DFT results

In3Al3N4P2 [P1], neutral Al vacancy (site 2 of 3), 24-atom cell by optB88-vdW -> net spin magnetization integrated over the cell 0.938 μB, largest atomic spin magnetic moment 0.228 μB
Mn<sub>2</sub>VGeN [I4/mcm] by r2SCAN (remark: doubtful) -> density of states within about 0.4 eV of the Fermi energy 0.547 states/eV per atom, degree of spin polarisation around E<sub>F</sub> -42.46 %, largest atomic spin magnetic moment 3.461 μB